When PaSc₂Os₃ [P-3m1] is calculated with r2SCAN meta-GGA, the reflectance (450 nm) is 54 %, the reflectance (550 nm) is 54 %, the reflectance (633 nm) is 52 % and the reflectance (650 nm) is 52 %.
When Cu₄InGa [C2/m] is calculated with r2SCAN meta-GGA, the reflectance (450 nm) is 61 %, the reflectance (550 nm) is 61 %, the reflectance (633 nm) is 60 % and the reflectance (650 nm) is 61 %.
We ran r2SCAN meta-GGA on antiperovskite Er₃AlC and found that its reflectance (450 nm) is 52 %, its reflectance (550 nm) is 46 %, its reflectance (633 nm) is 42 % and its reflectance (650 nm) is 42 %.
We ran r2SCAN meta-GGA on Y₂ZnSi₂ [C2/m] and found that its reflectance (450 nm) is 46 %, its reflectance (550 nm) is 46 %, its reflectance (633 nm) is 45 % and its reflectance (650 nm) is 45 %.
We ran r2SCAN meta-GGA on Ta3Mn4Ga [P4/mmm] and found that its reflectance (450 nm) is 53 %, its reflectance (550 nm) is 56 %, its reflectance (633 nm) is 56 % and its reflectance (650 nm) is 57 %.
We ran r2SCAN meta-GGA on BaZn2AlSi [Imm2] and found that its reflectance (450 nm) is 56 %, its reflectance (550 nm) is 53 %, its reflectance (633 nm) is 49 % and its reflectance (650 nm) is 48 %.
When Sc5SnSe4 [I4/m] is calculated with r2SCAN meta-GGA, the reflectance (450 nm) is 36 %, the reflectance (550 nm) is 39 %, the reflectance (633 nm) is 36 % and the reflectance (650 nm) is 35 %.
When AgZnAl2 [P4mm] is calculated with r2SCAN meta-GGA, the reflectance (450 nm) is 80 %, the reflectance (550 nm) is 79 %, the reflectance (633 nm) is 75 % and the reflectance (650 nm) is 75 %.